Calculated properties

## amorphous InGaZnO4 of low density (5.24 g/cm³), O atom (bonded to 1 In and 2 Ga at 1.83 to 2.20 Å), defect-free, quenched sample 3
r²SCAN with semicore states results
remark: such values missed their lab check; a learned potential made the glass
¹⁷O C_Q: 6.44 MHz